crystal; case; method; remark; mean initial-state ΔEB(In 1s) for the 25 sites with In–O coordination number 5 (zero at the mean of all In sites) [eV]; mean initial-state ΔEB(In 1s) for the 32 sites with In–O coordination number 6 (zero at the mean of all In sites) [eV]
amorphous In-Ga-Zn oxide (In:Ga:Zn = 10:1:1); 60 In atoms, defect-free, quenched sample 6; r2SCAN; "not checked against measurements; a learned potential made the glass"; 0.10; -0.12